Calculated properties

PBEsol predicts that LaAlTeSe (space group Pm) (-0.75% [010] uniaxial strain) (remark: doubtful: the gap is so narrow that the bands may be inverted) has an electron effective mass m* of 0.39 m0. r2SCAN predicts that CdHg<sub>2</sub>Zn<sub>2</sub>S<sub>5</sub> (space group R3m) (under 8 GPa pressure) has an electron effective mass m* of 0.13 m0. GAM gives K<sub>2</sub>Li<sub>2</sub>HfS<sub>4</sub> (space group C2/m) (strained +3.38% in shear between [010] and [001]) (remark: doubtful) an electron effective mass m* of 0.62 m0. PBEsol predicts that Na2InBiI6 (space group R3) (remark: doubtful) has an electron effective mass m* of 0.53 m0. PBEsol gives YGaCO (space group R-3m) an electron effective mass m* of 0.53 m0. SCAN+rVV10 gives wurtzite GaP (space group P63mc) an electron effective mass m* of 0.18 m0. Experiment gives GaP (zincblende, F-43m) an electron mass of 0.35 m_e (X minimum). rSCAN gives AgBi<sub>2</sub>S<sub>3</sub>Cl (space group P2<sub>1</sub>/m) (-2% biaxial strain parallel to (001)) an electron effective mass m* of 0.34 m0. HSE06+D3 gives cinnabar-type HgO (-1% [11-20] uniaxial strain) an electron effective mass m* of 1.20 m0. PBEsol predicts that Hf2Pt2GaBi (space group P-4m2) has an electron effective mass m* of 0.14 m0. PBEsol predicts that monoclinic Y<sub>2</sub>O<sub>3</sub> (space group C2/m) (under 20 GPa pressure) has an electron effective mass m* of 1.18 m0. HSE06 gives Li<sub>3</sub>PSe<sub>4</sub> (space group I-42m) an electron effective mass m* of 0.98 m0. HSE06 predicts that β-SnSe (space group Cmcm) (-1.5% biaxial strain in the (001) plane) has an electron effective mass m* of 0.17 m0. r2SCAN predicts that Na<sub>4</sub>ZnAs<sub>2</sub> (space group R-3m) has an electron effective mass m* of 0.19 m0. MS2 predicts that 1:2 ordered perovskite Ba<sub>3</sub>MgTa<sub>2</sub>O<sub>9</sub> (under 6 GPa pressure) has an electron effective mass m* of 0.68 m0. mBJ predicts that Al5As3Se3 (space group Pmm2) (at 1 GPa) (remark: doubtful) has an electron effective mass m* of 0.38 m0. r2SCAN predicts that GaAl<sub>3</sub>BP<sub>5</sub> (space group R3m) ((10-10) biaxial strain, ε<sub>∥</sub> = +1%, ε<sub>⊥</sub> = 0) has an electron effective mass m* of 0.20 m0. MGGAC predicts that ScNi2TaO6 (space group R3) has an electron effective mass m* of 3.42 m0. r2SCAN predicts that HfH<sub>2</sub>S<sub>2</sub> (space group C2/m) (same cell size and shape as HfH<sub>2</sub>Se<sub>2</sub>) (remark: doubtful) has an electron effective mass m* of 0.75 m0. sX-LDA predicts that Rb<sub>2</sub>ZnSnTe<sub>4</sub> (space group I-42m) (-0.5% [001] uniaxial strain) has an electron effective mass m* of 0.36 m0. TASK predicts that C<sub>20</sub>H<sub>14</sub>S<sub>2</sub> (space group P2<sub>1</sub>/c) (under 3 GPa pressure) has an electron effective mass m* of 1.95 m0. r2SCAN gives CO2 (space group Pnma) an electron effective mass m* of 0.74 m0. r2SCAN predicts that Mg<sub>4</sub>SSe<sub>3</sub> (space group Amm2) has an electron effective mass m* of 0.24 m0. r²SCAN+D4 gives C<sub>14</sub>H<sub>8</sub>S<sub>6</sub> (space group P2<sub>1</sub>/c) (under 4 GPa pressure) an electron effective mass m* of 1.60 m0. rev-vdW-DF2 predicts that GaBr<sub>2</sub>I (space group C2/m) (under 6 GPa pressure) (remark: doubtful) has an electron effective mass m* of 0.67 m0. HSE06+D3 gives C<sub>14</sub>H<sub>24</sub>Ge<sub>2</sub> (space group C2/m) (remark: doubtful) an electron effective mass m* of 2.36 m0. PBEsol gives Ag<sub>3</sub>AuHg<sub>2</sub>O<sub>8</sub> (space group P-1) (under uniaxial strain of +2% in the [100] direction, other dimensions fixed) (remark: doubtful) an electron effective mass m* of 1.30 m0. HSE06 gives Sn<sub>2</sub>MgO<sub>3</sub> (space group Pmn2<sub>1</sub>) (+2% biaxial strain parallel to (001)) an electron effective mass m* of 0.46 m0. LAK predicts that Ca4Bi2O (space group I4/mmm) (+1.5% uniaxial strain along [100]) has an electron effective mass m* of 0.23 m0. r²SCAN+rVV10 predicts that Pb3CdSe4 (space group R-3m) (remark: doubtful) has an electron effective mass m* of 0.16 m0. SOGGA predicts that CsTlLi<sub>2</sub>Br<sub>4</sub> (space group I-42m) has an electron effective mass m* of 0.52 m0. LAK gives NaSbO<sub>3</sub> (space group Cmcm) an electron effective mass m* of 0.42 m0. SCAN predicts that C<sub>32</sub>H<sub>22</sub>Br<sub>2</sub>O<sub>2</sub> (space group P-1) has an electron effective mass m* of 3.07 m0.